First-principles data

At the WC level, the (001) manganese disulphide surface in Pa-3 (10.9 Å slab) shows a density of states N(E) averaged over approximately E_F ± 0.2 eV of 0.717 states/eV per atom, a spin polarization near the Fermi level of -62.70 % and a maximum spin magnetic moment on a single atom of 3.008 μ_B.
According to DFT (PBE), the (110) surface of MnCoAl2 in P4/mmm (5.9 Å film) has a density of states N(E) averaged over approximately E_F ± 0.2 eV of 0.834 states/eV per atom, a spin polarization near the Fermi level of -21.11 % and a maximum spin magnetic moment on a single atom of 3.253 μ_B.
According to DFT (PBEsol), the (111) bcc indium metal surface (8.8 Å slab) (remark: doubtful) has a density of states N(E) averaged over approximately E_F ± 0.2 eV of 0.432 states/eV per atom.
According to DFT (PBEsol), the (110) L10 PtNi surface (5.7 Å slab) has a density of states N(E) averaged over approximately E_F ± 0.2 eV of 2.320 states/eV per atom.
According to LDA (VWN), a (010)-cut slab of IrPt (thickness ≈ 8 Å, Ag substituted for the outermost Ir) has a density of states N(E) averaged over approximately E_F ± 0.2 eV of 1.093 states/eV per atom.
According to revPBE, the (101) CoNiSi4 surface in P4/mmm (6.2 Å slab) (remark: doubtful) has a density of states N(E) averaged over approximately E_F ± 0.2 eV of 0.230 states/eV per atom.
At the PW91 level, the (010) PdNiGe2 surface in P2_1/m (5.3 Å slab) shows a density of states N(E) averaged over approximately E_F ± 0.2 eV of 0.441 states/eV per atom.
At the DFT (PBE) level, the (001) nickel surface (5.3 Å slab) shows a density of states N(E) averaged over approximately E_F ± 0.2 eV of 1.650 states/eV per atom, a spin polarization near the Fermi level of -77.95 % and a maximum spin magnetic moment on a single atom of 0.788 μ_B.
According to WC, the (001) orthorhombic chromium monoboride surface (8.7 Å slab) (remark: doubtful) has a density of states N(E) averaged over approximately E_F ± 0.2 eV of 0.953 states/eV per atom.
According to PBE+D3, AgInSn in Amm2 (remark: doubtful) has a density of states N(E) averaged over approximately E_F ± 0.2 eV of 0.356 states/eV per atom.
At the DFT (LDA) level, a sheet of Hf2SSe2Te in Cm (2 layers) (remark: doubtful: differences from other cells or methods may come from unequal k-meshes, smearings or other settings) shows a density of states N(E) averaged over approximately E_F ± 0.2 eV of 0.100 states/eV per atom.
According to DFT (LDA), a free-standing 2D crystal of HfNbS4 in P2/m (3L) (remark: doubtful) has a density of states N(E) averaged over approximately E_F ± 0.2 eV of 0.409 states/eV per atom.
At the DFT (PBEsol) level, WMo3N4 in P-6m2 shows a density of states N(E) averaged over approximately E_F ± 0.2 eV of 0.355 states/eV per atom, a Voigt–Reuss–Hill shear modulus of 240.9 GPa, a Young's modulus (Voigt–Reuss–Hill average) of 599.5 GPa, an elastic stiffness constant C11 of 674.9 GPa, an elastic stiffness constant C12 of 229.8 GPa and an elastic stiffness constant C13 of 227.4 GPa.
At the RPBE level, the (100) MnP-type nickel monosilicide surface (5.1 Å slab) shows a density of states N(E) averaged over approximately E_F ± 0.2 eV of 0.756 states/eV per atom.
At the DFT (PBEsol) level, the (100) TiMoN surface in I-4m2 (8.4 Å slab) shows a density of states N(E) averaged over approximately E_F ± 0.2 eV of 0.730 states/eV per atom.
At the DFT (PBEsol) level, the (110) CaF2-type cobalt disilicide surface (7.5 Å slab) shows a density of states N(E) averaged over approximately E_F ± 0.2 eV of 0.627 states/eV per atom.